Computed values

crystal  case  method  Ca 4s share of the extra electron's orbital in the relaxed anion [%]  share of the extra electron's orbital in the relaxed anion that lies outside the free atoms' occupied shells [%]  root-mean-square radius of the extra electron's orbital in the relaxed anion [Å]
gaseous CaF2  name: calcium difluoride  ωB97M-V//ωB97X-D3(BJ)  62  36  3.2
gaseous Ca(allyl)2  name: bis(allyl)calcium  ωB97M-V//ωB97X-D3(BJ)  59  35  3.4